hexagonal molybdenum sulfoselenide (MoSeS) (space group P6̄m2, No. 187), (0001) surface, terminated by Se over Mo, from the bulk band edges by r2SCAN+rVV10 -> CBM depth below vacuum 4.66 eV